First-principles data

ordered Cs$_{0.5}$K$_{0.5}$PtO$_{2}$ (Amm2), (010) facet, 7.6-Å-thick slab by DFT-r2SCAN => mean distance to the nearest neighbour 2.165 Å, distance between the film's outermost nuclei 5.112 Å, shortest distance between two atoms 1.952 Å
In$_{3}$P$_{2}$As (Pmm2) by DFT-r2SCAN => hole mass (harmonic mean over directions) 0.130 m_e
Cd$_{4}$Zn$_{2}$S$_{5}$Te (Cm), neutral tellurium antisite on the cadmium site (site 3 of 4), calculated in a cell of 24 atoms by r2SCANh => calculated widest gap near the Fermi level 1.240 eV, calculated gap between filled and empty levels 1.240 eV
ordered MoS$_{1.5}$Se$_{0.5}$ (R3m), neutral molybdenum vacancy (site 1 of 4), 36-atom cell, chemical potentials of the pure elements by HSE06+D3(BJ) (remark: doubtful: it includes the strain energy of another functional's geometry) => formation energy 7.15 eV
BaFeSi$_{3}$ (I4mm), neutral iron vacancy, calculated in a cell of 25 atoms by TM => density of states within about 0.4 eV of the Fermi level 0.572 states/eV per atom
Fe$_{3}$PtNi$_{3}$ (I4mm), (100) facet, 6.4-Å-thick slab by DFT-r2SCAN (remark: doubtful: the cell's symmetry or starting geometry may have kept it from a lower structure) => distance between the film's outermost nuclei 6.001 Å
IrPt$_{7}$ (Fm-3m), neutral iridium vacancy, Pt-rich case, periodic cell with 32 atoms by OFR2 (remark: doubtful: it includes the strain energy of another functional's geometry) => formation energy 1.20 eV
InGaS2Se (Cm), (010) surface, 3.8 Å film by DFT-HSE06 => calculated smallest direct gap 3.428 eV
ordered Mg$_{0.25}$Cd$_{0.25}$Hg$_{0.5}$S (I-42m), thallium-on-cadmium substitution, 1 out of 8 by DFT-PBEsol (remark: doubtful: the moment doesn't fit the electron count, so bands are partly filled on this k-mesh) => net spin moment of the cell 0.750 μB, largest spin moment on one atom 0.132 μB
TiNbCN (P-6m2) by PET-MAD-S 1.6 (machine-learned potential) => formation energy -1.17 eV/atom
Pt7Ag5 (P2/m), (100) surface, 17.8 Å film by DFT-HSE06 => calculated band gap 0.00 eV
InNiO$_{3}$ (R3c), (11-20) facet, 5.2-Å-thick slab by HISS => calculated band gap 2.18 eV